DFT results

Calculations on barium strontium tin sulfide (Ba3Sr2SnS6) in C2 with DFT-LDA (remark: doubtful: it includes the strain energy of another functional's geometry) yield an excess enthalpy over a mechanical mixture of C2/m Ba5SnS6 and C2/m Sr5SnS6 of 12.76 meV/atom.